When a two-dimensional (2D) nanosheet of Sc2Se3 in R-3m, #166 (1 layer thick) is calculated with HSE06+BSE, the electron–hole binding energy of the lowest direct excitonic state is 0.517 eV and the energy of the lowest optically active exciton is 2.320 eV. We ran G0W0+BSE on a two-dimensional (2D) nanosheet of SbSeCl in P2_1/m, #11 (1 layer thick) and found that its electron–hole binding energy of the lowest direct excitonic state is 0.772 eV and its energy of the lowest optically active exciton is 2.270 eV. We ran G0W0+BSE on Li3NaC2O6 in P-3m1, #164 and found that its electron–hole binding energy of the lowest direct excitonic state is 1.946 eV and its BSE refractive index at 589 nm is 1.569. We ran G0W0+BSE on a two-dimensional (2D) nanosheet of MoSeTe in P6_3mc, #186 (1 layer thick) and found that its electron–hole binding energy of the lowest direct excitonic state is 0.453 eV and its energy of the lowest optically active exciton is 1.744 eV. When the (100) face of AlBaSiF in P4/nmm, #129 (4.2 Å thick film) is calculated with G0W0+BSE, the electron–hole binding energy of the lowest direct excitonic state is 0.854 eV and the energy of the lowest optically active exciton is 1.686 eV. We ran HSE06+BSE on the (001) surface of BeP2 in P41212 (4.2 Å film) and found that its electron–hole binding energy of the lowest direct excitonic state is 1.002 eV and its energy of the lowest optically active exciton is 1.517 eV. We ran G0W0+BSE on BeNa2GeCl6 in R3, #146 and found that its electron–hole binding energy of the lowest direct excitonic state is 1.287 eV, its energy of the lowest optically active exciton is 5.051 eV and its BSE refractive index at 589 nm is 1.825. When a two-dimensional (2D) nanosheet of NiPt3O8 in R-3m, #166 (1 layer thick) is calculated with HSE06+BSE, the electron–hole binding energy of the lowest direct excitonic state is 1.122 eV and the energy of the lowest optically active exciton is 1.370 eV. When K2NH5 in Cm is calculated with HSE06+BSE, the electron–hole binding energy of the lowest direct excitonic state is 1.446 eV, the energy of the lowest optically active exciton is 3.471 eV and the BSE refractive index at 589 nm is 1.905. When a (001) film of BaMgS2 (about 9 Å thick (on the ordered crystal's own axes), with Pb for the outermost Ba) is calculated with HSE06+BSE, the electron–hole binding energy of the lowest direct excitonic state is 0.511 eV and the energy of the lowest optically active exciton is 1.961 eV. We ran HSE06+BSE on InSO3H in P-1 and found that its electron–hole binding energy of the lowest direct excitonic state is 0.621 eV and its BSE refractive index at 589 nm is 2.080.